LaPtI (lanthanum platinum iodide) (space group P-3m1, no. 164), atomically thin sheet, 1L | r2SCAN+rVV10 | ionization potential: 5.3 eV
Ca2Pt3NiGe4 (calcium platinum nickel germanide) (space group C222, no. 21), tin replacing germanium (site 2 of 3), substituted fraction x = 1/12 | r2SCAN meta-GGA | substitution energy: 0.2 eV
Co2FeSi (space group Fm-3m) | LAK | net magnetic moment: 1.5 μB per atom [experiment: saturation moment per atom 1.5 μB (L2_1, 5 K, bulk, prepared at 1000 C)]
SrRh2P2 (strontium rhodium phosphide) (space group P3221, no. 154), ruthenium replacing rhodium (site 2 of 2), substituted fraction x = 1/12 | DFT-LDA (remark: doubtful: it includes the strain energy of another functional's geometry) | substitution energy: 0.5 eV
Pb7SSe2Te4 (space group P1), As substituting for Te (site 4 of 4), 1 in 8 | SG4 (remark: doubtful: it includes the strain energy of another functional's geometry) | substitution energy: 1.1 eV
intermetallic Mg2La3In (space group P4/mmm, no. 123), (110) slab, 11.0 Å thick | r2SCAN+rVV10 | density of states within about 0.2 eV of the Fermi level: 1.034 states/eV per atom
intermetallic PdAu2Cu2Zn2 (space group C2/m, no. 12), (001) slab, 12.5 Å thick | optB88-vdW (remark: doubtful) | density of states within about 0.2 eV of the Fermi level: 0.293 states/eV per atom
Ti4AuSbN2 (space group P-6m2, no. 187), lead replacing antimony, substituted fraction x = 1/4 | DFT (PBEsol) | substitution energy: 0.5 eV
intermetallic Cr2PtRh5 (space group Fmm2, no. 42), near configuration | DFT (PBEsol) | density of states within about 0.4 eV of the Fermi level: 0.970 states/eV per atom | spin polarisation near the Fermi level: 38.37 % | net spin moment of the cell: 5.757 μB | largest spin moment on one atom: 1.907 μB | interaction energy of the pair (negative for attraction): 0.028 eV
Ta6Nb2CN3 (space group P2/m, no. 10), neutral tantalum vacancy (site 1 of 3), 24-atom supercell | HSE06 hybrid DFT | density of states within about 0.4 eV of the Fermi level: 0.321 states/eV per atom
In3Te4 (indium telluride) (space group R-3m, no. 166), cadmium replacing indium (site 1 of 2), substituted fraction x = 1/12 | DFT-LDA (remark: doubtful) | density of states within about 0.4 eV of the Fermi level: 0.279 states/eV per atom
Y6C2NTe3 (space group C2/m, no. 12), (010) slab, 11.3 Å thick | DFT-LDA (remark: doubtful: it includes the strain energy of another functional's geometry) | surface energy: 1.4 J/m²
Cd4SeTeS2 (space group Amm2, no. 38) | r2SCAN meta-GGA | hole mass (harmonic mean over directions): 0.286 m_e | shear modulus (Hill average): 15.51 GPa | Young's modulus (Hill average): 42.37 GPa | energy of mixing from Cd4SeTe3 and Cd4SeS3 in the Amm2 structure: 21.67 meV/atom | Poisson's ratio (Hill average): 0.366 | longitudinal speed of sound in a polycrystal: 3.742 km/s
trimanganese dinitride (Mn3N2) (space group R-3c, no. 167), (0001) slab, 9.1 Å thick | DFT-LDA (remark: doubtful: the result may owe much to the strain of another method's geometry) | work function: 5.4 eV
Li2MgMnF6 (lithium magnesium manganese fluoride) (space group R3, no. 146), neutral manganese antisite on the magnesium site, 40-atom supercell | HSE06 hybrid DFT | theoretical widest gap near the Fermi level: 5.328 eV | theoretical gap between filled and empty levels: 5.328 eV | net spin moment of the cell: 25 μB | largest spin moment on one atom: 4.423 μB
intermetallic LaScGa2 (space group Fm-3m, no. 225) | MVS | density of states within about 0.2 eV of the Fermi level: 0.390 states/eV per atom | mean Fermi velocity: 5.666 10⁵ m/s
intermetallic VPt4 (space group I4/m, no. 87) | MEAM (force field) | bulk modulus: 280 GPa
Mn5Ge, (100) film, about 7 Å thick, with Fe for the outermost Mn | DFT (PBEsol) (remark: doubtful) | mean distance to the nearest neighbour: 2.384 Å | height between the outermost atoms: 5.811 Å | distance from a replaced site to the nearest atom of the rest of the film: 2.329 Å
MnCoGe (manganese cobalt germanide) (space group P63/mmc, no. 194), (10-10) slab, 10.4 Å thick | HSE06 hybrid DFT (remark: doubtful) | work function: 4.7 eV
intermetallic TiNbCo6 (space group Fm-3m, no. 225), zirconium replacing titanium, substituted fraction x = 1/4 | r2SCAN+SOC | density of states within about 0.4 eV of the Fermi level: 0.983 states/eV per atom
intermetallic SrPt6Ga4 (space group P-6m2, no. 187) | r2SCAN+SOC | density of states within about 0.4 eV of the Fermi level: 0.351 states/eV per atom
BaBi2F12 (barium bismuth fluoride) (space group P-1, no. 2), oxygen replacing fluorine (site 4 of 6), substituted fraction x = 1/24 | DFT-LDA | substitution energy: 3.3 eV
MgLaRhGe2 (magnesium lanthanum rhodium germanide) (space group I-4m2, no. 119), (100) slab, 6.2 Å thick | r2SCAN meta-GGA | work function: 3.7 eV
intermetallic RbLi2AcBi2 (space group P-3m1, no. 164) | r2SCAN meta-GGA | volume: 34 Å³ per atom
intermetallic SrNiCu2 (space group R3m, no. 160), (11-20) slab, 6.2 Å thick | HSE06 hybrid DFT | density of states within about 0.2 eV of the Fermi level: 0.430 states/eV per atom
NiAlS2 (nickel aluminum sulfide) (space group I-42d, no. 122), platinum replacing nickel, doped with 10% platinum | DFT-LDA | density of states within about 0.4 eV of the Fermi level: 0.657 states/eV per atom | spin polarisation near the Fermi level: -42.26 % | net spin moment of the cell: 9.051 μB | largest spin moment on one atom: 0.775 μB
calcium hexafluoroplatinate(IV) (CaPtF6) (space group R-3, no. 148), cadmium replacing calcium, substituted fraction x = 1/4 | HSE06 hybrid DFT | substitution energy: 5.4 eV
intermetallic FePt3Ni4 (space group Immm, no. 71), (010) slab, 9.4 Å thick | HSE06 hybrid DFT | net magnetic moment: 1.0 μB per atom
RbBeCl3 (rubidium beryllium chloride) (space group C2/m, no. 12), neutral native chlorine interstitial, 30-atom supercell | HSE06 hybrid DFT | largest shift of a host atom: 2.503 Å
Pb2SnSSe2 (space group P-3m1), (11-20) surface, 4.2 Å film | DFT-LDA (remark: doubtful: it includes the strain energy of another functional's geometry) | surface energy: 0.3 J/m²
intermetallic Ag2Cu3 (space group I4/mmm, no. 139), (001) slab, 8.7 Å thick | MS0 (remark: doubtful) | work function: 4.4 eV
MgLaAgSi2 (space group I-4m2) | TM | density of states within about 0.2 eV of the Fermi level: 0.475 states/eV per atom